First-principles data

Within DFT-r2SCAN, the point defect Cu$_{\mathrm{Zn}}$ (next to 8 Zn) in Y-Sc-Zn compound YScZn$_6$ [P4/mmm] (1 out of 24) is found to have a N(E) within ~0.4 eV of E$_F$ of 0.270 states/eV per atom.

The point defect In$_{\mathrm{Mg}}$ in Mg-Zr-Ti compound MgZr$_3$Ti$_2$ [P4/mmm] (1 out of 4) was studied in DFT-HSE06, where its N(E) within ~0.4 eV of E$_F$ equals 0.799 states/eV per atom.

Within BEEF-vdW, the point defect Zn$_{\mathrm{Pd}}$ (next to 7 Ge and 1 Pd) in Pd$_3$Ge$_4$ (palladium germanide) [R$\bar{3}$m] (1 out of 12) is found to have a N(E) within ~0.4 eV of E$_F$ of 0.398 states/eV per atom.

The point defect Rh$_{\mathrm{Co}}$ (next to 2 Co, 4 Fe and 6 Pd) in Fe-Co-Pd compound Fe$_2$Co$_3$Pd$_3$ [P$\bar{4}$m2] (1 out of 12) was studied in BEEF-vdW, where its N(E) within ~0.4 eV of E$_F$ equals 0.821 states/eV per atom, its electron spin polarization in an energy window around E$_F$ equals -58.12 %, its total magnetic moment per cell equals 46.4 μB and its maximum atom-resolved spin moment equals 3.026 μB.

The neutral point defect Va$_{\mathrm{Ta}}$ in TaSn$_2$S$_4$Se$_2$ [P$\bar{3}$m1] (36-atom host supercell) was studied in r²SCAN+D3(BJ)-ATM+SOC, where its N(E) within ~0.4 eV of E$_F$ equals 0.268 states/eV per atom.

Within DFT-r2SCAN, Nb$_4$NiPdS$_8$ (niobium nickel palladium sulfide) [P$\bar{1}$] is found to have a N(E) within ~0.4 eV of E$_F$ of 0.574 states/eV per atom and an E$_{mix}$ (ref. Nb$_2$PdS$_4$ and Nb$_2$NiS$_4$, both C2/m) of 8.497 meV per atom.

Within optB88-vdW, the point defect Li$_{\mathrm{Ru}}$ in L12 NbRu$_3$ [Pm$\bar{3}$m] (1 out of 24) is found to have a N(E) within ~0.4 eV of E$_F$ of 1.071 states/eV per atom.

Within vdW-DF2, Cr$_3$PdN (chromium palladium nitride) [Pm$\bar{3}$m] (remark: not the ground state; doubtful) is found to have a N(E) within ~0.4 eV of E$_F$ of 1.270 states/eV per atom.

Bi substituting for Al (site 1 of 2) in D022 VAl3 [I4/mmm] (1 in 27) was studied in DFT-r2SCAN (remark: doubtful: the average over energy may be far from the value at the Fermi level itself, and can even change the other way), where its N(E) within ~0.4 eV of E$_F$ equals 0.349 states/eV per atom.

The point defect P$_{\mathrm{Se}}$ (site 4 of 4) in a sheet of Zr$_3$TaSe$_8$ (zirconium tantalum selenide) (x_P = 12.5%) was studied in r²SCAN+SOC, where its N(E) within ~0.4 eV of E$_F$ equals 0.145 states/eV per atom.

SrHg2InSb [C2/m] was studied in DFT-HSE06, where its N(E) within ~0.4 eV of E$_F$ equals 0.189 states/eV per atom.

Within BEEF-vdW, the point defect Au$_{\mathrm{Ni}}$ in Ni-Ag-Cu-Al compound NiAgCu$_2$Al$_6$ [P3m1] (1 out of 4) is found to have a N(E) within ~0.4 eV of E$_F$ of 0.282 states/eV per atom.

The neutral point defect Va$_{\mathrm{W}}$ (next to 6 Se) in W$_3$VS$_4$Se$_4$ [P3m1] (36-atom host supercell) was studied in mBEEF, where its N(E) within ~0.4 eV of E$_F$ equals 0.292 states/eV per atom, its electron spin polarization in an energy window around E$_F$ equals -7.20 %, its total magnetic moment per cell equals 3.807 μB and its maximum atom-resolved spin moment equals 1.187 μB.

The point defect Cr$_{\mathrm{Ta}}$ in TaMoSi$_2$C$_4$ [P3m1] (1 out of 4) was studied in DFT-r2SCAN, where its N(E) within ~0.4 eV of E$_F$ equals 0.299 states/eV per atom, its electron spin polarization in an energy window around E$_F$ equals -0.81 %, its total magnetic moment per cell equals 0.809 μB and its maximum atom-resolved spin moment equals 1.616 μB.

Within DFT-r2SCAN, the point defect Cr$_{\mathrm{Fe}}$ in orthorhombic FeB$_4$ (1 out of 8) is found to have a N(E) within ~0.4 eV of E$_F$ of 0.308 states/eV per atom.

The point defect Li$_{\mathrm{Al}}$ in Pt-Cu-Al compound Pt$_2$CuAl [P4/mmm] (x_Li = 12.5%) was studied in DFT-r2SCAN, where its N(E) within ~0.4 eV of E$_F$ equals 0.246 states/eV per atom.

Within DFT-HSE06, the point defect Pt$_{\mathrm{Cu}}$ in Mg-Ti-Cu-In compound MgTiCu$_4$In$_2$ [P4/mmm] (1 out of 16) is found to have a N(E) within ~0.4 eV of E$_F$ of 0.274 states/eV per atom.

The neutral point defect Va$_{\mathrm{Y}}$ in Y$_2$PdGe$_2$ (yttrium palladium germanide) [P4/mbm] (30-atom host supercell) was studied in DFT-PBEsol, where its N(E) within ~0.4 eV of E$_F$ equals 0.568 states/eV per atom.

Within DFT-PBEsol, Hf3Zr9Mo3C13F2 [P1] (close pair) is found to have a N(E) within ~0.4 eV of E$_F$ of 0.339 states/eV per atom.

the Pd-Au-Ag-Cu compound PdAuAgCu [P4mm] was studied in DFT-HSE06, where its N(E) within ~0.4 eV of E$_F$ equals 0.197 states/eV per atom.

Within DFT-r2SCAN, the Ti-Pd-Al compound TiPd$_9$Al$_2$ [P4/mmm] is found to have a N(E) within ~0.4 eV of E$_F$ of 0.591 states/eV per atom.

the Co-Ir-Pt-Al compound CoIrPt$_4$Al$_8$ [C2/m] was studied in DFT-r2SCAN, where its N(E) within ~0.4 eV of E$_F$ equals 0.173 states/eV per atom and its E$_{mix}$ (ref. CoPt$_2$Al$_4$ and IrPt$_2$Al$_4$, both R$\bar{3}$m) equals 3.507 meV per atom.

The point defect Cu$_{\mathrm{Ir}}$ in Zr-Fe-Ir compound Zr$_3$Fe$_2$Ir [P4/mmm] (1 out of 4) was studied in DFT-PBEsol, where its N(E) within ~0.4 eV of E$_F$ equals 0.702 states/eV per atom, its electron spin polarization in an energy window around E$_F$ equals 22.38 %, its total magnetic moment per cell equals 2.744 μB and its maximum atom-resolved spin moment equals 0.735 μB.

Within DFT-PBEsol, the point defect Pt$_{\mathrm{Ti}}$ in CsCl-type TiCo (1 out of 16) is found to have a N(E) within ~0.4 eV of E$_F$ of 1.011 states/eV per atom, an electron spin polarization in an energy window around E$_F$ of 9.09 %, a total magnetic moment per cell of 5.361 μB and a maximum atom-resolved spin moment of 0.602 μB.